DFT results

monoclinic Zn2Mg3Sr4 [C2/m] | r²SCAN | elastic constant (C46) -2.8 GPa
orthorhombic Sn2BaS5 [Pccn] | r²SCAN+rVV10 | elastic constant (C44) 23.4 GPa | elastic constant (C55) 12.6 GPa | elastic constant (C66) 30.8 GPa
triclinic Mn2TiV3P6O24 [P1] | r²SCAN+U | elastic constant (C24) 9.3 GPa | elastic constant (C25) 3.3 GPa | elastic constant (C26) 16.9 GPa | elastic constant (C34) 5.4 GPa | elastic constant (C35) -15.1 GPa | elastic constant (C36) 1.6 GPa
triclinic C18H14CuN8 [P-1] | r²SCAN+rVV10 | elastic constant (C44) 1.1 GPa | elastic constant (C55) 9.1 GPa | elastic constant (C66) 4.2 GPa | elastic constant (C14) 1.5 GPa | elastic constant (C15) -3.4 GPa | elastic constant (C16) -3.8 GPa
orthorhombic GaTa5 [Cmmm] | r²SCAN | elastic constant (C11) 259 GPa | elastic constant (C12) 143 GPa | elastic constant (C13) 169 GPa | elastic constant (C22) 279 GPa | elastic constant (C23) 162 GPa | elastic constant (C33) 256 GPa
Yb2Zn3Ge3 [C2/m] | r²SCAN | elastic constant (C44) 62.2 GPa | elastic constant (C55) 48.9 GPa | elastic constant (C66) 45.0 GPa | elastic constant (C15) -3.8 GPa | elastic constant (C25) 7.7 GPa | elastic constant (C35) -8.7 GPa
HfNi4As2 [P42/mnm] | r²SCAN | elastic constant (C11) 250 GPa | elastic constant (C12) 151 GPa | elastic constant (C13) 159 GPa | elastic constant (C33) 288 GPa | elastic constant (C44) 74.1 GPa | elastic constant (C66) 73.5 GPa
monoclinic Al3Ga2Ag [C2/m] | r²SCAN | elastic constant (C44) 29.6 GPa | elastic constant (C55) 28.1 GPa | elastic constant (C66) 8.9 GPa | elastic constant (C15) 0.3 GPa | elastic constant (C25) 0.6 GPa | elastic constant (C35) -2.9 GPa
hexagonal PbKAs [P6_3mc] | r²SCAN+rVV10 | elastic constant (C11) 51.4 GPa | elastic constant (C12) 17.4 GPa | elastic constant (C13) 17.2 GPa | elastic constant (C33) 32.9 GPa | elastic constant (C44) 16.9 GPa
Sr2ScOsO6 [P21/c] | r²SCAN | elastic constant (C44) 79.2 GPa | elastic constant (C55) 81.5 GPa | elastic constant (C66) 81.4 GPa | elastic constant (C15) -3.7 GPa | elastic constant (C25) -1.8 GPa | elastic constant (C35) 4.8 GPa
triclinic Fe2YB2 [P-1] | r²SCAN | elastic constant (C44) 63.0 GPa | elastic constant (C55) 119 GPa | elastic constant (C66) 70.9 GPa | elastic constant (C14) 11.3 GPa | elastic constant (C15) 12.1 GPa | elastic constant (C16) -24.8 GPa
Y2CoSb [P21/m] | r²SCAN | elastic constant (C44) 54.2 GPa | elastic constant (C55) 37.6 GPa | elastic constant (C66) 45.3 GPa | elastic constant (C15) -7.1 GPa | elastic constant (C25) 4.6 GPa | elastic constant (C35) -2.8 GPa